Computed values

Task: estimate the PBEsol on HSE06 geometries result for the vacancy-Si pair (V_Al–Si_Al) in alpha-Al2O3 [R-3c, #167] (charge -1, spin 1/2, about C1 symmetry).
Answer: net spin on all the Al atoms -0.01 electrons, net spin on all the O atoms 1.01 electrons and net spin on all the Si atoms 0.00 electrons